First-principles data

rev-vdW-DF2 predicts that the band of the antisymmetric deformation of SiH3 bonded to Si (2 modes per cell) at the reacting site after the step SiH4(g) → SiH3* + H* (at two neighbouring top atoms (bare Si and bare Si)) on otherwise H-covered Si(111) (1.2 nm² cell) (remark: not checked against measurements; the product may have lower forms) has an infrared intensity per cell for polarization perpendicular to the surface of 0.0 km/mol.
r²SCAN+rVV10 gives the band of the Si-O stretch of O bonded to Hf and Si (mixed with the Hf-O stretch of O bonded to Hf and Si; one mode per cell) at the reacting site after the step O-H* + HfCl4 → O-HfCl3* + HCl on dried amorphous SiO2, with strained, exposed Si and 1.4 free OH per nm² (1.5 nm² cell) (remark: not checked against measurements; one small patch, and a learned potential made the glass; the product may have lower forms) an infrared intensity per cell for polarization perpendicular to the surface of 100 km/mol.